Calculated properties

ωB97M-V/SMD//B3LYP-D4 gives the aqueous cleavage of the Si-N bond of Si(OH)3-N(SiH3)2 (a cluster model of silicon nitride) by H3PO4 with H3O⁺ (3 further explicit waters, etchant at 1 mol/L, its parts already together, associative path) (remark: this method missed its lab check) a G(reactant complex) − G(separated reactants) at 25 °C of 24.8 kJ mol⁻¹, a first transition-state free energy referenced to the reactants at infinite separation (silicon–oxygen bond formation, 25 °C) of 58.0 kJ mol⁻¹, a relative Gibbs energy of the intermediate adduct (25 °C, separated reactants taken as zero) of 30.1 kJ mol⁻¹, a ΔG‡(TS2) with respect to the separated reactants for Si–N bond scission at 25 °C of 35.7 kJ mol⁻¹ and a relative Gibbs energy of the post-reaction complex (25 °C, separated reactants as zero) of -12.3 kJ mol⁻¹.
PBE0-D3(BJ)/SMD//B3LYP-D4 predicts that Si–Si bond breaking by HF attack on SiH2(SiH3)-SiH3 in water (cluster model for Si) (associative pathway, 6 additional explicit waters, etchant concentration 1 mol/L) (remark: this method missed its lab check) has a G(reactant complex) − G(separated reactants) at 25 °C of 30.1 kJ mol⁻¹, a ΔG‡(TS1) relative to separated reactants (Si–F formation + 2 H transfers, 25 °C) of 85.9 kJ mol⁻¹, a relative Gibbs energy of the intermediate adduct (25 °C, separated reactants taken as zero) of 74.8 kJ mol⁻¹, a G_TS2 − ΣG(isolated reactants) at 25 °C (cleavage of the Si–Si bond and transfer of H) of 111.0 kJ mol⁻¹ and a relative Gibbs energy of the post-reaction complex (25 °C, separated reactants as zero) of -19.2 kJ mol⁻¹.
LC-ωPBE-D3(BJ)/SMD//B3LYP-D4 gives aqueous-phase oxidative attack of H2SO5 on the Ge–Ge bond of a GeH(GeH3)(OH)-GeH3 cluster representing germanium (3 extra explicit H2O, preassociated etchant at 1 mol/L, multistep oxidation) (remark: this method missed its lab check) a G(reactant complex) − G(separated reactants) at 25 °C of 4.3 kJ mol⁻¹, a ΔG of the first intermediate (adduct) vs. separated reactants at 25 °C of 15.0 kJ mol⁻¹, a relative free energy at 25 °C of the adduct formed as the second intermediate, with the sum of the isolated reactants set to zero of 19.0 kJ mol⁻¹, a Gibbs energy of the third transition state relative to the separated reactants (2 Ge-O bonds form, Ge-Ge breaks and O-O breaks, 25 °C) of 124.7 kJ/mol and a relative Gibbs energy of the post-reaction complex (25 °C, separated reactants as zero) of -383.6 kJ mol⁻¹.
LC-ωPBE-D3(BJ)/SMD//B3LYP-D4 predicts that the H3O⁺-assisted aqueous hydrolysis of the Zr-O bond in the Zr silicate cluster Zr(OSiH3)2(OH)-OSiH3 (3 additional explicit water molecules, 1 M etchant, hydrolysis) (remark: this method missed its lab check; includes the metal's uptake of water; the metal may hold too few waters; forms with a further bridge, which can be much lower, were left out) has a G(reactant complex) − G(separated reactants) at 25 °C of -44.7 kJ mol⁻¹, a transition-state Gibbs energy with respect to the separated reactants (Zr–O scission, 25 °C) of 1.4 kJ mol⁻¹ and a relative Gibbs energy of the post-reaction complex (25 °C, separated reactants as zero) of -12.6 kJ mol⁻¹.
ωB97M-V/SMD//B3LYP-D4 gives the solution-phase oxidation by ClO⁻ of the Si–Si linkage in Si(SiH3)(OH)2–SiH3 (a cluster mimicking silicon, with water as solvent) (3 additional explicit water molecules, 1 M etchant, single-step oxidation) (remark: this method missed its lab check) a G(reactant complex) − G(separated reactants) at 25 °C of 12.0 kJ mol⁻¹, a Gibbs energy of the transition state relative to the separated reactants (2 Si-O bonds form, Si-Si breaks and O-Cl breaks, 25 °C) of 39.6 kJ/mol and a relative Gibbs energy of the post-reaction complex (25 °C, separated reactants as zero) of -516.8 kJ mol⁻¹.
r2SCAN-D4/SMD//B3LYP-D4 gives the aqueous cleavage of the Al-O bond of Al(OH)2(H2O)-OSi(OH)3 (a cluster model of a silicate of Al) by HCl (3 further explicit waters, etchant at 1 mol/L, its parts already together, a path on which the metal first binds the new group) (remark: this method missed its lab check; includes the metal's uptake of water; the metal may hold too few waters; forms with a further bridge, which can be much lower, were left out) a G(reactant complex) − G(separated reactants) at 25 °C of -43.3 kJ mol⁻¹.
PBE0-D3(BJ)/SMD//B3LYP-D4 predicts that the SiF3-N(SiH3)2 + H2O reaction in aqueous solution (Si–N cleavage, silicon nitride cluster model) (+6 explicit H2O, pure H2O, associative) (remark: this method missed its lab check) has a G(reactant complex) − G(separated reactants) at 25 °C of 26.2 kJ mol⁻¹, a ΔG of the first intermediate (adduct) vs. separated reactants at 25 °C of -3.2 kJ mol⁻¹, a ΔG of TS2 vs. separated reactants (H transfer, 25 °C) of -0.6 kJ mol⁻¹, a relative free energy at 25 °C of the adduct formed as the second intermediate, with the sum of the isolated reactants set to zero of -1.4 kJ mol⁻¹, a relative Gibbs energy of the third transition state (hydrogen transfer, 25 °C, separated reactants = 0) of 17.1 kJ mol⁻¹ and a ΔG(INT3, adduct) vs. separated reactants at 25 °C of 8.5 kJ mol⁻¹.
r2SCAN-D4/SMD//B3LYP-D4 gives the HF-mediated cleavage, with H3PO4, of the Si–N bond in the SiO_xN_y cluster Si(OSiH3)2(NH2)–NHSiH3 in aqueous solution (explicit solvation by 3 extra waters, 1 molar etchant in preassociated form, associative channel) (remark: this method missed its lab check) a G(reactant complex) − G(separated reactants) at 25 °C of -2.6 kJ mol⁻¹, a first transition-state free energy referenced to the reactants at infinite separation (silicon–oxygen bond formation, 25 °C) of 9.4 kJ mol⁻¹, a ΔG of the first intermediate (adduct) vs. separated reactants at 25 °C of -22.2 kJ mol⁻¹, a Gibbs free energy change from the isolated reactants to the second transition state (involving 2 H transfers) at 25 °C of -8.7 kJ mol⁻¹, a relative free energy at 25 °C of the adduct formed as the second intermediate, with the sum of the isolated reactants set to zero of -28.8 kJ mol⁻¹ and a G(TS3) − ΣG(isolated reactants) for Si–F bond making with H transfer at 25 °C of 2.6 kJ mol⁻¹.
DLPNO-CCSD(T)/CBS//B3LYP-D4 plus ωB97M-V/SMD solvation predicts that Si-Si scission by NH2O⁻(aq) (Si model cluster: SiF3-SiH3) (associative pathway, 3 additional explicit waters, etchant concentration 1 mol/L) (remark: this method missed its lab check) has a G(reactant complex) − G(separated reactants) at 25 °C of 40.9 kJ mol⁻¹, a ΔG of the first intermediate (adduct) vs. separated reactants at 25 °C of -37.1 kJ mol⁻¹, a free energy of the second transition state (Si–O bond formation and hydrogen transfer) with respect to the isolated reactants at 25 °C of -8.9 kJ mol⁻¹, a relative free energy at 25 °C of the adduct formed as the second intermediate, with the sum of the isolated reactants set to zero of -55.1 kJ mol⁻¹, a Gibbs energy ΔG of the Si–N bond-breaking transition state TS3 at 25 °C referenced to infinitely separated reactants of -39.4 kJ mol⁻¹ and a ΔG(INT3, adduct) vs. separated reactants at 25 °C of -76.1 kJ mol⁻¹.
PBE0-D3(BJ)/SMD//B3LYP-D4 predicts that the aqueous cleavage of the Si-O bond of Si(OH)3-OH by H3PO4 with H3O⁺ (3 further explicit waters, etchant at 1 mol/L, its parts already together, associative path) (remark: this method missed its lab check) has a G(reactant complex) − G(separated reactants) at 25 °C of 15.5 kJ mol⁻¹, a first transition-state free energy referenced to the reactants at infinite separation (silicon–oxygen bond formation, 25 °C) of 52.4 kJ mol⁻¹, a ΔG‡(TS2) with respect to the separated reactants for Si–O bond scission at 25 °C of 55.8 kJ mol⁻¹ and a relative Gibbs energy of the post-reaction complex (25 °C, separated reactants as zero) of 15.8 kJ mol⁻¹.
ωB97M-V/SMD//B3LYP-D4 predicts that the aqueous cleavage of the In-N bond of In(OH)2(H2O)-NHIn(OH)2(H2O) (a cluster model of InN) by water (3 further explicit waters, in pure water, hydrolysis) (remark: this method missed its lab check; includes the metal's uptake of water; the metal may hold too few waters; forms with a further bridge, which can be much lower, were left out) has a G(reactant complex) − G(separated reactants) at 25 °C of -35.4 kJ mol⁻¹, a TS Gibbs energy relative to the separated reactants at 25 °C (In-N breaks, H transfers) of 20.9 kJ mol⁻¹ and a relative Gibbs energy of the post-reaction complex (25 °C, separated reactants as zero) of -43.1 kJ mol⁻¹.
DLPNO-CCSD(T)/CBS//B3LYP-D4 plus ωB97M-V/SMD solvation predicts that NH3-assisted hydrolysis of the Si–H bond of the silicon cluster model Si(SiH3)2(OH)-H in aqueous solution (associative pathway, 3 additional explicit waters, etchant concentration 1 mol/L) (remark: this method missed its lab check) has a G(reactant complex) − G(separated reactants) at 25 °C of 21.9 kJ mol⁻¹, a Gibbs free energy difference ΔG at 25 °C of transition state 1 (Si-O formation accompanied by H transfer) with respect to the sum of the isolated reactants of 58.2 kJ mol⁻¹, a ΔG of the first intermediate (adduct) vs. separated reactants at 25 °C of 54.1 kJ mol⁻¹, a G(INT2) − G(separated reactants) at 25 °C (bond broken, new group on the center) of 77.0 kJ mol⁻¹ and a relative Gibbs energy of the post-reaction complex (25 °C, separated reactants as zero) of -44.2 kJ mol⁻¹.
LC-ωPBE-D3(BJ)/SMD//B3LYP-D4 gives aqueous acid attack by H3O⁺ on cluster-modeled Sc2O3 (Sc(OH)F(H2O)-OSc(OH)2(H2O)) with hydrolytic Sc-O bond rupture (3 additional explicit water molecules, 1 M etchant, hydrolysis) (remark: this method missed its lab check; includes the metal's uptake of water; the metal may hold too few waters; forms with a further bridge, which can be much lower, were left out) a G(reactant complex) − G(separated reactants) at 25 °C of -117.8 kJ mol⁻¹, a transition-state Gibbs energy with respect to the separated reactants (Sc–O scission, 25 °C) of -74.5 kJ mol⁻¹ and a relative Gibbs energy of the post-reaction complex (25 °C, separated reactants as zero) of -85.7 kJ mol⁻¹.
DLPNO-CCSD(T)/CBS//B3LYP-D4 plus ωB97M-V/SMD solvation predicts that the aqueous cleavage of the Si-As bond of SiF3-AsH2 (a cluster model of arsenic-doped silicon) by HF (associative pathway, 3 additional explicit waters, etchant concentration 1 mol/L) (remark: this method missed its lab check) has a G(reactant complex) − G(separated reactants) at 25 °C of 41.8 kJ mol⁻¹, a ΔG of the first intermediate (adduct) vs. separated reactants at 25 °C of 19.3 kJ mol⁻¹, a G_rel(TS2) at 25 °C (Si–O bond making, isolated reactants = 0) of 57.8 kJ mol⁻¹, a relative free energy at 25 °C of the adduct formed as the second intermediate, with the sum of the isolated reactants set to zero of 54.1 kJ mol⁻¹ and a TS3 free energy vs. free reactants (H transfer with Si-As bond rupture, 25 °C) of 59.1 kJ mol⁻¹.
PBE0-D3(BJ)/SMD//B3LYP-D4 gives the aqueous cleavage of the Ge-Ge bond of GeH2-Ge on an edge of a ten-atom cage cut from germanium and capped with H, as on a (100) face (a cluster model of germanium) by water (direct mechanism in pure water, no adduct, 3 extra explicit H2O) (remark: this method missed its lab check) a G(reactant complex) − G(separated reactants) at 25 °C of 15.0 kJ mol⁻¹, a relative Gibbs free energy of INT1 vs. separated reactants (bond cleaved, new group bound to the central atom, 25 °C) of 146.7 kJ mol⁻¹, a G(INT2) − G(separated reactants) at 25 °C (bond broken, new group on the center) of 141.5 kJ mol⁻¹, a relative Gibbs energy of the third transition state (hydrogen transfer, 25 °C, separated reactants = 0) of 143.2 kJ mol⁻¹ and a relative Gibbs energy of the post-reaction complex (25 °C, separated reactants as zero) of 60.4 kJ mol⁻¹.
LC-ωPBE-D3(BJ)/SMD//B3LYP-D4 predicts that the aqueous cleavage of the Si-O bond of Si(OH)3-OH by HF2⁻ (6 further explicit waters, etchant at 1 mol/L, associative path) (remark: this method missed its lab check) has a G(reactant complex) − G(separated reactants) at 25 °C of 17.3 kJ mol⁻¹, a first transition-state free energy referenced to the reactants at infinite separation (silicon–fluorine bond formation, 25 °C) of 54.0 kJ mol⁻¹, a ΔG of the first intermediate (adduct) vs. separated reactants at 25 °C of 41.2 kJ mol⁻¹, a relative free energy at 25 °C of the adduct formed as the second intermediate, with the sum of the isolated reactants set to zero of 27.4 kJ mol⁻¹, a Gibbs energy ΔG of the Si–O bond-breaking transition state TS3 at 25 °C referenced to infinitely separated reactants of 35.9 kJ mol⁻¹ and a relative Gibbs energy of the post-reaction complex (25 °C, separated reactants as zero) of 1.4 kJ mol⁻¹.
ωB97M-V/C-PCM//B3LYP-D4 gives Si-O bond breaking by HF(aq) plus H3O⁺(aq) in SiO2 modeled as a Si(OH)3-OSi(OH)2F cluster (explicit solvation by 3 extra waters, 1 molar etchant in preassociated form, associative channel) (remark: this method missed its lab check) a G(reactant complex) − G(separated reactants) at 25 °C of 37.2 kJ mol⁻¹, a ΔG‡(TS1) relative to separated reactants (Si–F formation + 2 H transfers, 25 °C) of 65.0 kJ mol⁻¹, a ΔG of the first intermediate (adduct) vs. separated reactants at 25 °C of 28.0 kJ mol⁻¹, a relative free energy at 25 °C of the adduct formed as the second intermediate, with the sum of the isolated reactants set to zero of 46.8 kJ mol⁻¹ and a relative Gibbs energy of the post-reaction complex (25 °C, separated reactants as zero) of 21.4 kJ mol⁻¹.
r2SCAN-D4/SMD//B3LYP-D4 gives the reaction of the F⁻ anion with the silicon nitride model compound Si(NH2)3-NH2 to break the Si–N bond under aqueous conditions (no extra explicit H2O, [etchant] = 1 M, associative mechanism) (remark: this method missed its lab check; with so few waters the separated reactants lie too high, so the etchant seems too reactive) a G(reactant complex) − G(separated reactants) at 25 °C of 2.8 kJ mol⁻¹, a first transition-state free energy referenced to the reactants at infinite separation (silicon–fluorine bond formation, 25 °C) of 27.6 kJ mol⁻¹, a relative Gibbs energy of the intermediate adduct (25 °C, separated reactants taken as zero) of 2.5 kJ mol⁻¹, a ΔG‡(TS2) with respect to the separated reactants for Si–N bond scission at 25 °C of 97.5 kJ mol⁻¹ and a relative Gibbs energy of the post-reaction complex (25 °C, separated reactants as zero) of 38.5 kJ mol⁻¹.
LC-ωPBE-D3(BJ)/SMD//B3LYP-D4 gives Sc–N bond cleavage in ScCl2(H2O)-NHSc(OH)2(H2O) (a cluster model of ScN) by HF in aqueous solution (microsolvated by 3 extra waters, 1 mol/L etchant, metal binds the entering ligand first) (remark: this method missed its lab check; includes the metal's uptake of water; the metal may hold too few waters; forms with a further bridge, which can be much lower, were left out) a G(reactant complex) − G(separated reactants) at 25 °C of -98.2 kJ mol⁻¹, a first transition-state free energy referenced to the reactants at infinite separation (scandium–fluorine bond formation, 25 °C) of -70.0 kJ mol⁻¹, a G(intermediate) − G(separated reactants) at 25 °C (bond intact, new non-aqua ligand on the metal) of -139.9 kJ mol⁻¹, a Gibbs free energy of TS2 (Sc–N bond cleavage with 2 H transfers) relative to the separated reactants at 25 °C of -76.3 kJ mol⁻¹ and a relative Gibbs energy of the post-reaction complex (25 °C, separated reactants as zero) of -190.5 kJ mol⁻¹.
ωB97M-V/C-PCM//B3LYP-D4 predicts that NH2O⁻ attack on a SiH2(OH)-GeH3 cluster representing SiGe with Si–Ge bond rupture in aqueous medium (associative pathway, 3 additional explicit waters, etchant concentration 1 mol/L) (remark: this method missed its lab check) has a G(reactant complex) − G(separated reactants) at 25 °C of -28.4 kJ mol⁻¹, a Gibbs free energy difference ΔG at 25 °C of transition state 1 (Si-O formation accompanied by H transfer) with respect to the sum of the isolated reactants of 9.3 kJ mol⁻¹, a ΔG of the first intermediate (adduct) vs. separated reactants at 25 °C of -17.6 kJ mol⁻¹, a ΔG‡(TS2) with respect to the separated reactants for Si–Ge bond scission at 25 °C of -24.7 kJ mol⁻¹, a G(INT2) − G(separated reactants) at 25 °C (bond broken, new group on the center) of -44.5 kJ mol⁻¹ and a relative Gibbs energy of the third transition state (hydrogen transfer, 25 °C, separated reactants = 0) of -28.0 kJ mol⁻¹.
PBE0-D3(BJ)/SMD//B3LYP-D4 predicts that the aqueous cleavage of the Si-Si bond of SiF3-Si(GeH3)3 (a cluster model of SiGe) by water (3 further explicit waters, in pure water, associative path) (remark: this method missed its lab check) has a G(reactant complex) − G(separated reactants) at 25 °C of 29.8 kJ mol⁻¹, a Gibbs free energy difference ΔG at 25 °C of transition state 1 (Si-O formation accompanied by H transfer) with respect to the sum of the isolated reactants of 58.0 kJ mol⁻¹, a ΔG of the first intermediate (adduct) vs. separated reactants at 25 °C of 16.4 kJ mol⁻¹, a relative Gibbs energy of TS2 (Si-Si cleavage, 25 °C, separated reactants = 0) of 77.9 kJ mol⁻¹, a G(INT2) − G(separated reactants) at 25 °C (bond broken, new group on the center) of 69.8 kJ mol⁻¹ and a relative Gibbs energy of the post-reaction complex (25 °C, separated reactants as zero) of -61.0 kJ mol⁻¹.
r2SCAN-D4/SMD//B3LYP-D4 gives the aqueous cleavage of the Si-Ge bond of Si(OH)3-Ge(SiH3)3 (a cluster model of SiGe) by OH⁻ (3 further explicit waters, etchant at 1 mol/L, associative path) (remark: this method missed its lab check) a G(reactant complex) − G(separated reactants) at 25 °C of -26.8 kJ mol⁻¹, a Gibbs free energy difference ΔG at 25 °C of transition state 1 (Si-O formation accompanied by H transfer) with respect to the sum of the isolated reactants of 32.9 kJ mol⁻¹, a ΔG of the first intermediate (adduct) vs. separated reactants at 25 °C of -5.0 kJ mol⁻¹, a G(INT2) − G(separated reactants) at 25 °C (bond broken, new group on the center) of -72.4 kJ mol⁻¹, a relative Gibbs energy of the third transition state (hydrogen transfer, 25 °C, separated reactants = 0) of -57.1 kJ mol⁻¹ and a relative Gibbs energy of the post-reaction complex (25 °C, separated reactants as zero) of -90.1 kJ mol⁻¹.
DLPNO-CCSD(T)/CBS//B3LYP-D4 plus ωB97M-V/SMD solvation gives the aqueous cleavage of the Si-O bond of Si(OH)2F-OSiH3 (a cluster model of SiO2) by HF2⁻ (2 further explicit waters, etchant at 1 mol/L, associative path) (remark: this method missed its lab check) a G(reactant complex) − G(separated reactants) at 25 °C of 8.1 kJ mol⁻¹, a first transition-state free energy referenced to the reactants at infinite separation (silicon–fluorine bond formation, 25 °C) of 24.9 kJ mol⁻¹, a ΔG of the first intermediate (adduct) vs. separated reactants at 25 °C of 9.9 kJ mol⁻¹, a relative free energy at 25 °C of the adduct formed as the second intermediate, with the sum of the isolated reactants set to zero of 29.4 kJ mol⁻¹ and a relative Gibbs energy of the post-reaction complex (25 °C, separated reactants as zero) of -7.7 kJ mol⁻¹.
PBE0-D3(BJ)/SMD//B3LYP-D4 predicts that the aqueous-phase reaction of F⁻/NH4⁺ with the low-k OSG model cluster Si(OH)2F–CH3 that breaks the Si–C bond (explicit solvation by 3 extra waters, 1 molar etchant in preassociated form, associative channel) (remark: this method missed its lab check) has a G(reactant complex) − G(separated reactants) at 25 °C of 5.1 kJ mol⁻¹, a first transition-state free energy referenced to the reactants at infinite separation (silicon–fluorine bond formation, 25 °C) of 37.1 kJ mol⁻¹, a relative Gibbs energy of the intermediate adduct (25 °C, separated reactants taken as zero) of 24.0 kJ mol⁻¹, a Gibbs energy of the Si–C cleavage/H-transfer transition state (TS2) at 25 °C measured from the reactants at infinite separation of 164.6 kJ mol⁻¹ and a relative Gibbs energy of the post-reaction complex (25 °C, separated reactants as zero) of -75.5 kJ mol⁻¹.